Calculated properties

When Mo impurity at the fcc Rh Σ9 (221)[1-10] symmetric tilt GB (1.15 solute atoms per nm²) is calculated with RPBE (remark: the same calculation in r2SCAN missed its lab check), the segregation energy from its most stable site in bulk Rh (negative if bound) (most stable site) is -0.15 eV.